HSE06 run on strontium nickel copper silicide (SrNiCuSi) [R3m] (remark: doubtful: it includes the strain energy of another functional's geometry) finished: ΔE_f = -0.38 eV/atom
SOGGA run on Ta-Pt compound Ta5Pt2 [I4/mmm] finished: ΔE_f = -0.35 eV/atom
r2SCAN+D3(BJ)-ATM run on SiGeO4 [Cm] finished: ΔE_f = -2.37 eV/atom
PET-MAD-S 1.6 (machine-learned potential) run on In4NPAs2 [Amm2] finished: ΔE_f = -0.18 eV/atom